{"formula": "rhombohedral RbIO3(11-20) grown on cubic C(110)", "xc": "r2SCAN+rVV10", "minimum distance across the interface d_min [angstrom]": 1.40}
{"formula": "hexagonal MoP(10-11) grown on wurtzite-stannite Cu2CdSiSe4(110)", "xc": "r2SCAN+rVV10", "minimum distance across the interface d_min [angstrom]": 2.33, "interfacial dipole energy [eV]": 0.0560}
{"formula": "Aea2 Si2CN4(100) on P3221 SiO2(10-11), fit 2", "xc": "r2SCAN+rVV10", "minimum distance across the interface d_min [angstrom]": 1.61}
{"formula": "P63/mmc La(0001) on C2/c Lu2SiO5(11-1), fit 2", "xc": "r2SCAN+rVV10", "minimum distance across the interface d_min [angstrom]": 2.34, "interfacial dipole energy [eV]": 1.35}
{"formula": "Im-3m Cr(110) on F-43m ZnSe(110)", "xc": "r2SCAN+rVV10", "minimum distance across the interface d_min [angstrom]": 2.51, "interfacial dipole energy [eV]": 1.29}
{"formula": "Fm-3m Ag(100) on P4/nmm CaHCl(001)", "xc": "r2SCAN+rVV10", "minimum distance across the interface d_min [angstrom]": 2.91, "interfacial dipole energy [eV]": 0.579}
{"formula": "face-centered cubic Au(111) grown on rhombohedral NaNO3(10-14), lattice match 2", "xc": "r2SCAN+rVV10", "minimum distance across the interface d_min [angstrom]": 2.70, "interfacial dipole energy [eV]": 0.513}
{"formula": "Fm-3m Pt(111) on Fd-3m MgAl2O4(111), fit 3", "xc": "r2SCAN+rVV10", "minimum distance across the interface d_min [angstrom]": 2.22, "interfacial dipole energy [eV]": 3.94}
{"formula": "face-centered cubic Pd(100) grown on K2NiF4-type Ba2ZrS4(001)", "xc": "r2SCAN+rVV10", "minimum distance across the interface d_min [angstrom]": 2.25, "interfacial dipole energy [eV]": 1.89}
{"formula": "body-centered cubic W(110) grown on cubic CuCl(110)", "xc": "r2SCAN+rVV10", "minimum distance across the interface d_min [angstrom]": 2.54, "interfacial dipole energy [eV]": 0.289}
{"formula": "monoclinic Cu6Sn5(110) grown on rhombohedral RbSmS2(10-11)", "xc": "r2SCAN+rVV10", "minimum distance across the interface d_min [angstrom]": 2.23, "interfacial dipole energy [eV]": 1.82}
{"formula": "face-centered cubic Pd(100) grown on cubic CaS(100)", "xc": "r2SCAN+rVV10", "minimum distance across the interface d_min [angstrom]": 2.45, "interfacial dipole energy [eV]": 1.76}
{"formula": "hexagonal Sr(0001) grown on orthorhombic AlGaN2(100) [wurtzite (11-20)]", "xc": "r2SCAN+rVV10", "minimum distance across the interface d_min [angstrom]": 2.38, "interfacial dipole energy [eV]": -1.79}
{"formula": "hexagonal Ta2GaC(0001) grown on B1 MgO(100)", "xc": "r2SCAN+rVV10", "minimum distance across the interface d_min [angstrom]": 2.48, "interfacial dipole energy [eV]": 2.58}
{"formula": "Pnma BaH2(100) on Fd-3m Ge(100)", "xc": "r2SCAN+rVV10", "minimum distance across the interface d_min [angstrom]": 1.67, "interfacial dipole energy [eV]": -1.98}
{"formula": "P6/mmm YB2(10-11) on I4/mmm Na2HgO2(110), fit 4", "xc": "r2SCAN+rVV10", "minimum distance across the interface d_min [angstrom]": 1.42, "interfacial dipole energy [eV]": 0.426}
{"formula": "cubic TiN(100) grown on monoclinic As2Se3(010)", "xc": "r2SCAN+rVV10", "minimum distance across the interface d_min [angstrom]": 2.69, "interfacial dipole energy [eV]": -1.92}
{"formula": "face-centered cubic Al(100) grown on monoclinic HfZrO4(001) [ferroelectric hafnia (100)], lattice match 3", "xc": "r2SCAN+rVV10", "minimum distance across the interface d_min [angstrom]": 1.81, "interfacial dipole energy [eV]": 0.343}
{"formula": "P63/mmc Re(0001) on R-3m RbLaO2(0001)", "xc": "r2SCAN+rVV10", "minimum distance across the interface d_min [angstrom]": 3.49, "interfacial dipole energy [eV]": 3.15}
{"formula": "fcc Cu(100) grown on monoclinic LuNbO4(010)", "xc": "r2SCAN+rVV10", "minimum distance across the interface d_min [angstrom]": 2.05, "interfacial dipole energy [eV]": 0.574}
{"formula": "Pm-3m ThTe(111) on P63/mmc MoS2(0001)", "xc": "r2SCAN+rVV10", "minimum distance across the interface d_min [angstrom]": 2.84, "interfacial dipole energy [eV]": -1.93}
{"formula": "Ccce AuSn4(001) on P-3m1 Pr2O3(0001)", "xc": "r2SCAN+rVV10", "minimum distance across the interface d_min [angstrom]": 2.13, "interfacial dipole energy [eV]": 0.443}
{"formula": "hexagonal Sm(0001) grown on cubic HfO2(111)", "xc": "r2SCAN+rVV10", "minimum distance across the interface d_min [angstrom]": 2.30, "interfacial dipole energy [eV]": -0.0215}
{"formula": "P63/mmc Tb(10-10) on Pm-3m BaZrO3(100)", "xc": "r2SCAN+rVV10", "minimum distance across the interface d_min [angstrom]": 2.35, "interfacial dipole energy [eV]": 1.36}